{"compound": "the reaction Ru(Me-amd)2(CO)2* → Ru(Me-amd)2(CO)* + CO* on Ru(10-15)", "system": "Me-amd: N,N'-dimethylacetamidinate", "method": "harmonic transition-state theory on r²SCAN+rVV10//rev-vdW-DF2", "remark": "the same calculation in rev-vdW-DF2 missed its lab check on barriers; DFT didn't follow the whole path", "log10(kf/s⁻¹) at 200 °C": 7.1, "log10(kf/s⁻¹) at 300 °C": 8.1, "log10(kf/s⁻¹) at 400 °C": 8.8, "log10 of the reverse rate constant in s⁻¹ at 300 °C, per site at unit coverages": -3.3, "log10 of the fraction of gas-phase collisions with the surface that lead to reaction at 300 °C": 0.0}
{"compound": "the reaction CH3CCHC(C)O* → CH3CCHCC* + O* on Mo(321)", "method": "harmonic transition-state theory on rev-vdW-DF2", "remark": "this method missed its lab check on barriers", "log10(kf/s⁻¹) at 200 °C": 7.3, "log10(kf/s⁻¹) at 300 °C": 8.3, "log10(kf/s⁻¹) at 400 °C": 9.1, "log10 of the reverse rate constant in s⁻¹ at 300 °C, per site at unit coverages": -5.8}
{"compound": "the reaction CH2CH* → CH2* + CH* on Ni-terminated δ-Ni2Si(100) (axes b < a < c)", "method": "harmonic transition-state theory on RPBE//rev-vdW-DF2", "log10(kf/s⁻¹) at 200 °C": -1.3, "log10(kf/s⁻¹) at 300 °C": 1.1, "log10(kf/s⁻¹) at 400 °C": 2.9, "log10 of the reverse rate constant in s⁻¹ at 300 °C, per site at unit coverages": 8.7}
{"compound": "elementary step CF2O* + * → CF2* + O* on Rh(211)", "method": "harmonic transition-state theory on rev-vdW-DF2", "remark": "this method missed its lab check on barriers", "log10(kf/s⁻¹) at 200 °C": 4.1, "log10(kf/s⁻¹) at 300 °C": 5.7, "log10(kf/s⁻¹) at 400 °C": 6.8, "log10 of the reverse rate constant in s⁻¹ at 300 °C, per site at unit coverages": 2.7, "log10 of the fraction of gas-phase collisions with the surface that lead to reaction at 300 °C": -4.2}
{"compound": "SiF3N(CH3)2(ads) → SiF2N(CH3)2(ads) + F(ads) on CoSi(100) with mixed Co/Si termination", "method": "harmonic transition-state theory on rev-vdW-DF2", "remark": "this method missed its lab check on barriers", "log10(kf/s⁻¹) at 200 °C": 4.5, "log10(kf/s⁻¹) at 300 °C": 5.8, "log10(kf/s⁻¹) at 400 °C": 6.7, "log10 of the reverse rate constant in s⁻¹ at 300 °C, per site at unit coverages": -0.7, "log10 of the fraction of gas-phase collisions with the surface that lead to reaction at 300 °C": -5.1}
{"compound": "surface step WOF4* + Si* ⟶ WOF3* + SiF* on tetragonal WSi2(112) terminated by Si", "method": "harmonic transition-state theory on rev-vdW-DF2", "remark": "this method missed its lab check on barriers", "common logarithm of the rate constant of the forward reaction in s⁻¹ per site, at 200 °C and unit coverages": 8.5, "common logarithm of the rate constant of the forward reaction in s⁻¹ per site, at 300 °C and unit coverages": 9.2, "common logarithm of the rate constant of the forward reaction in s⁻¹ per site, at 400 °C and unit coverages": 9.7}
{"compound": "decomposition of adsorbed SiHCl to adsorbed SiCl and adsorbed H on silicon-terminated TiSi(210) (indexed with b < c < a)", "method": "harmonic transition-state theory on r²SCAN+rVV10//rev-vdW-DF2", "remark": "the same calculation in rev-vdW-DF2 missed its lab check on barriers", "log10(kf/s⁻¹) at 200 °C": 6.6, "log10(kf/s⁻¹) at 300 °C": 7.8, "log10(kf/s⁻¹) at 400 °C": 8.7, "log10 of the reverse rate constant in s⁻¹ at 300 °C, per site at unit coverages": 10.0}
{"compound": "H loss from cyclo[C(CH2CH3)CH2CH2CH2CH]* to the surface, giving cyclo[C(CH2CH3)CH2CH2CHCH]* + H*, on Ir(211)", "method": "harmonic transition-state theory on r²SCAN+rVV10//rev-vdW-DF2", "remark": "the same calculation in rev-vdW-DF2 missed its lab check on barriers", "log10(kf/s⁻¹) at 200 °C": 11.4, "log10(kf/s⁻¹) at 300 °C": 11.7, "log10(kf/s⁻¹) at 400 °C": 12.0, "log10 of the reverse rate constant in s⁻¹ at 300 °C, per site at unit coverages": 4.3, "log10 of the fraction of gas-phase collisions with the surface that lead to reaction at 300 °C": 0.0}
{"compound": "the reaction CH3NCH* → CH3N* + CH* on W(110)", "method": "harmonic transition-state theory on optB88-vdW//rev-vdW-DF2", "remark": "the same calculation in rev-vdW-DF2 missed its lab check on barriers", "log10(kf/s⁻¹) at 200 °C": 7.8, "log10(kf/s⁻¹) at 300 °C": 8.7, "log10(kf/s⁻¹) at 400 °C": 9.4, "log10 of the reverse rate constant in s⁻¹ at 300 °C, per site at unit coverages": -3.5}